Calculated properties

According to r²SCAN+D3(BJ)-ATM+SOC, Mg4PdCu intermetallic (space group I422, tetragonal) has a heat of formation of -0.30 eV per atom.